Computed values

According to SevenNet-l3i5 (machine-learned potential), neutral F in an interstitial position (F_i) in Ca4GeSe5 in I4, tetragonal (30-atom cell, from the pure elements) has a formation energy of -2.81 eV. At the DFT-HSE06 level, an atomically thin sheet of Mo2VSe6 in Cm, monoclinic (2 layers) shows a magnetic moment of 0.11 μB/atom. At the DFT-PBEsol level, Be2HgZnTe4 in P3m1, trigonal shows a volume of 26.4 Å³/atom. According to DFT-r2SCAN, a neutral Mg-on-Ge antisite (Mg_Ge) in Sr2Mg2SiGe in P4mm, tetragonal (24-atom cell) has a mean outward shift of the defect site's first shell of neighbours of 0.058 Å and a largest shift of a host atom of 0.139 Å. According to DFT-PBEsol, the (100) surface of Pt4Pd4Bi in I4/mmm (4.2 Å film) has a work function of 5.00 eV. At the DFT (LDA) level, a substitutional As impurity at the Ge site (As_Ge) (site 2 of 13) in Ge13SiC2 in P1, triclinic (1 in 26) (remark: doubtful: it includes the strain energy of another functional's geometry) shows a substitution energy of 0.35 eV. At the DD-r2SCANH level, a neutral Br-on-Pb antisite (Br_Pb) in BaPbHgO2Br2 in Cm, monoclinic (28-atom cell) shows a calculated widest gap near the Fermi level of 2.711 eV, a calculated gap between filled and empty levels of 2.711 eV, a net spin moment of the cell of 1 μB and a largest spin moment on one atom of 0.595 μB. According to DFT-PBEsol, the (010) surface of Ag2GeS2Te in Imm2 (5.9 Å film) has a calculated band gap of 0.41 eV. At the vdW-DF3-opt1 level, Pd4SeS7 in P3m1, trigonal shows a density of states within about 0.4 eV of the Fermi level of 0.350 states/eV per atom. According to DFT-r2SCAN, the (100) surface of Hf2CoGe2 in P4/mbm (9.3 Å film) has a mean distance to the nearest neighbour of 2.509 Å, a distance between the film's outermost nuclei of 8.638 Å and a shortest distance between two atoms of 2.332 Å. According to DFT-r2SCAN, Fe at a substitutional site (Fe_Sn) in diamond cubic elemental tin (3.12% Fe) has a lattice constant a of 6.532 Å, a mean distance from the doped site to its 4 nearest neighbours of 2.636 Å and a change in volume per atom of -1.543 %. According to HSE12s, RuB (ruthenium monoboride) in P63/mmc, hexagonal has a calculated band gap of 0.00 eV. According to DFT-PBEsol, LaY2RhPd2Sn3 in Amm2, orthorhombic has a volume of 21.6 Å³/atom. At the r2SCAN+D3(BJ) level, a substitutional Ca impurity at the La site (Ca_La) in LaAlB2O6 in R-3, rhombohedral (1 in 4) shows a net spin moment of the cell of 1 μB and a largest spin moment on one atom of 0.048 μB. At the DFT (LDA) level, α-NiMoO4 in C2/m (remark: doubtful: it includes the strain energy of another functional's geometry) shows a formation energy of -1.69 eV/atom. In the lab, NiMoO4 (C2/m) shows a formation enthalpy of -251.3 kcal/mol (298 K). According to MACE-MPA-0 (machine-learned potential), Fe5Ni (010) in C2/m, monoclinic (7.3 Å film) (remark: not the ground state) has a surface energy of 2.36 J/m2. At the HISS level, a substitutional P impurity at the S site (P_S) (next to 1 Hf and 2 Sn) in Hf2NbSnS8 in P2/m, monoclinic (1 in 16) shows a density of states within about 0.4 eV of the Fermi level of 0.111 states/eV per atom. At the BEEF-vdW level, GdScCu8Ga2 in P-4m2, tetragonal shows a magnetic moment of 0.59 μB/atom. According to DFT-r2SCAN, In3Ga2Te5 (100) in I4/mmm, tetragonal (8.6 Å film) has a mean distance to the nearest neighbour of 2.903 Å, a distance between the film's outermost nuclei of 7.605 Å and a shortest distance between two atoms of 2.785 Å. According to DFT-HSE06, Mg6CuZn (100) in I4/mmm, tetragonal (11.0 Å film) has a calculated band gap of 0.00 eV. According to RS-DDH, Cs2MgMnF6 in P4/mmm, tetragonal has a calculated band gap of 7.78 eV. According to DFT-PBEsol, a substitutional Rh impurity at the Co site (Rh_Co) (next to 5 Hf and 2 Zr) in Hf3ZrCo2 in Pmc21, orthorhombic (1 in 8) has a density of states within about 0.4 eV of the Fermi level of 0.767 states/eV per atom. According to r2SCAN+rVV10+SOC, La6As2P3Se in P-1, triclinic has a density of states within about 0.4 eV of the Fermi level of 0.222 states/eV per atom. According to AM05, SrMn2Ge2 in Fmmm, orthorhombic (remark: doubtful: it relaxed to a cell whose proportions differ from the given one's by over 8%) has a calculated band gap of 0.00 eV.